DFT results

We ran DFT-r2SCAN on glassy (SiO2)0.742(Sc2O3)0.151(Al2O3)0.107 (remark: a learned potential made the glass) and found that its computed band gap including tail states is 4.397 eV.
When glassy (SiO2)0.758(Y2O3)0.242 is calculated with DFT-HSE06 (remark: a learned potential made the glass), the computed band gap including tail states is 5.841 eV.
We ran DFT-HSE06 on amorphous Si65Sc28Y7 oxide (remark: a learned potential made the glass) and found that its computed band gap including tail states is 5.818 eV.
When glassy (SiO2)0.765(Al2O3)0.191(Y2O3)0.043 is calculated with DFT-HSE06 (remark: a learned potential made the glass), the computed band gap including tail states is 5.865 eV.
When glassy Si0.66Mg0.34O1.47N0.13 is calculated with DFT-r2SCAN (remark: a learned potential made the glass), the computed band gap including tail states is 3.693 eV.
When glassy (La2O3)0.455(Al2O3)0.33(SiO2)0.214 is calculated with DFT-HSE06 (remark: a learned potential made the glass), the computed band gap including tail states is 5.197 eV.
When glassy Si0.65Y0.25La0.1O0.99N0.56 is calculated with DFT-HSE06 (remark: a learned potential made the glass), the computed band gap including tail states is 4.541 eV.
When glassy Si0.39Mg0.37Sr0.24O0.99N0.26 is calculated with DFT-r2SCAN (remark: a learned potential made the glass), the computed band gap including tail states is 3.017 eV.
We ran DFT-r2SCAN on amorphous Mg38Si35Sc27 oxide (remark: a learned potential made the glass) and found that its computed band gap including tail states is 4.281 eV.
We ran DFT-HSE06 on amorphous Si66La22Al12 oxynitride with 36% N (remark: a learned potential made the glass) and found that its computed band gap including tail states is 4.497 eV.
When glassy (MgO)0.588(SiO2)0.342(Al2O3)0.07 is calculated with DFT-HSE06 (remark: a learned potential made the glass), the computed band gap including tail states is 5.051 eV.
We ran DFT-HSE06 on glassy (SiO2)0.765(Y2O3)0.167(Ta2O5)0.068 (remark: a learned potential made the glass) and found that its computed band gap including tail states is 5.312 eV.
We ran DFT-HSE06 on amorphous Al52Si48 oxynitride with 38% N (remark: a learned potential made the glass) and found that its computed band gap including tail states is 4.247 eV.
When amorphous Si85Y10Ta5 oxynitride with 21% N is calculated with DFT-HSE06 (remark: a learned potential made the glass), the computed band gap including tail states is 4.347 eV.
We ran DFT-HSE06 on glassy Si0.69Y0.31O1.12N0.48 (remark: a learned potential made the glass) and found that its computed band gap including tail states is 4.729 eV.
When glassy Si0.53Al0.41Ti0.06O1.18N0.41 is calculated with DFT-HSE06 (remark: a learned potential made the glass), the computed band gap including tail states is 3.563 eV.
We ran DFT-HSE06 on glassy Si0.8Al0.2O1.11N0.52 (remark: a learned potential made the glass) and found that its computed band gap including tail states is 4.754 eV.
We ran DFT-HSE06 on glassy (MgO)0.59(SiO2)0.41 (remark: a learned potential made the glass) and found that its computed band gap including tail states is 5.413 eV.
When glassy Si0.58Y0.3Sc0.12O1.66N0.09 is calculated with DFT-HSE06 (remark: a learned potential made the glass), the computed band gap including tail states is 5.185 eV.
We ran DFT-HSE06 on amorphous Al50Si25Y25 oxide (remark: a learned potential made the glass) and found that its computed band gap including tail states is 5.577 eV.
We ran DFT-HSE06 on glassy Si0.66Al0.26Ta0.08O1.06N0.57 (remark: a learned potential made the glass) and found that its computed band gap including tail states is 3.929 eV.
When glassy (SiO2)0.969(La2O3)0.031 is calculated with DFT-HSE06 (remark: a learned potential made the glass), the computed band gap including tail states is 6.173 eV.
When glassy Si0.42Al0.3Mg0.15Y0.13O1.17N0.31 is calculated with DFT-HSE06 (remark: a learned potential made the glass), the computed band gap including tail states is 4.422 eV.
When glassy Si0.77Y0.13Mg0.05Ta0.05O1.46N0.3 is calculated with DFT-r2SCAN (remark: a learned potential made the glass), the computed band gap including tail states is 3.266 eV.
When glassy (SiO2)0.72(Al2O3)0.22(TiO2)0.061 is calculated with DFT-HSE06 (remark: a learned potential made the glass), the computed band gap including tail states is 4.861 eV.
We ran DFT-HSE06 on glassy (SiO2)0.969(Y2O3)0.031 (remark: a learned potential made the glass) and found that its computed band gap including tail states is 6.270 eV.
We ran DFT-HSE06 on glassy Si0.52Ta0.37La0.11O1.39N0.49 (remark: a learned potential made the glass) and found that its computed band gap including tail states is 3.740 eV.
We ran DFT-HSE06 on glassy (SiO2)0.773(Ta2O5)0.184(Y2O3)0.043 (remark: a learned potential made the glass) and found that its computed band gap including tail states is 4.972 eV.
When glassy Si0.71Ta0.29O1.48N0.44 is calculated with DFT-HSE06 (remark: a learned potential made the glass), the computed band gap including tail states is 3.850 eV.
When amorphous Si66Ta34 oxide is calculated with DFT-HSE06 (remark: a learned potential made the glass), the computed band gap including tail states is 5.489 eV.